Task: estimate the PET-OMAD-S (machine-learned potential) result for Cd$_8$La$_2$LiZn in Pmm2 (remark: doubtful: the cell and its end members may not have kept one structure).
Answer: energy relative to the composition-weighted average of Cd$_4$LaZn and Cd$_4$LaLi in their Pmma forms -0.873 meV/atom